Simulation summary

| compound | space group | theory | remark | formation energy from the elements [eV per atom] |
|---|---|---|---|---|
| CrRu5Si4 | P4/mmm, tetragonal | MS0 | not the ground state; doubtful: it includes the strain energy of another functional's geometry | -0.49 |